Computed values

Li2IrO3(101) slab (space group C2/c, #15) by the study of adsorption in HSE06 (starting from r2SCAN's structures) -> adsorption energy of CO by HSE06 -2.08 eV
Sr2BeZn3P4 (space group P-3m1), (02-21) surface by the study of adsorption in HSE06 (starting from r2SCAN's structures) -> adsorption energy of CO by HSE06 -0.43 eV